Simulation summary

Cl-covered Si(001)-2×1, strained by +3.0% in its plane, reaction H2(g) + Cl* → H* + HCl(g) (exchange with a surface group; the two bonds swap partners) at a surface Si atom, 2.51 nm² cell
functional: transition-state theory on RPBE//r2SCAN+rVV10
remark: not checked against measurements
common logarithm of the barrier-crossing frequency per free site, in s⁻¹, from the gas at 1 Torr and 400 °C: -12.6
common logarithm of the barrier-crossing frequency per free site, in s⁻¹, from the gas at 1 Torr and 600 °C: -8.8
common logarithm of the barrier-crossing frequency per free site, in s⁻¹, from the gas at 1 Torr and 800 °C: -6.3
common logarithm of the barrier-crossing frequency per free site, in s⁻¹, from the gas at 1 Torr and 1000 °C: -4.6

methyl-capped low-cristobalite SiO₂(101) with 2.4 trimethylsiloxyl groups and 2.4 OH per nm², etch step (*O)Si(CH3)3 + HCl(g) → *OH + SiCl(CH3)3(g) (HCl breaking the last Si-O back bond), 1.63 nm² surface cell
functional: transition-state theory on RPBE//r2SCAN+rVV10
remark: r2SCAN+rVV10 missed its lab check on barriers
log10 of the gas-surface reaction rate per open site in s⁻¹ at 1 Torr and 25 °C, gas phase as the initial state: -30.8
log10 of the gas-surface reaction rate per open site in s⁻¹ at 1 Torr and 250 °C, gas phase as the initial state: -16.7
log10 of the gas-surface reaction rate per open site in s⁻¹ at 1 Torr and 600 °C, gas phase as the initial state: -9.1

clean Si(001)-2×1 with a single Ge atom immediately beneath the site, reaction PH3(g) → PH2* + H* (dissociative adsorption) at the two atoms of one dimer (bare Si and bare Si), 2.36 nm² surface cell
functional: transition-state theory on RPBE//r2SCAN+rVV10
remark: r2SCAN+rVV10 missed its lab check on barriers
common logarithm of the barrier-crossing frequency per free site, in s⁻¹, from the gas at 1 Torr and 600 °C: 2.3
common logarithm of the barrier-crossing frequency per free site, in s⁻¹, from the gas at 1 Torr and 800 °C: 2.4
common logarithm of the barrier-crossing frequency per free site, in s⁻¹, from the gas at 1 Torr and 1000 °C: 2.5
log10 k (s⁻¹) for barrier crossing from the adsorbed state, 400 °C: 8.1
log10 k (s⁻¹) for barrier crossing from the adsorbed state, 600 °C: 9.2
log10 k (s⁻¹) for barrier crossing from the adsorbed state, 800 °C: 9.8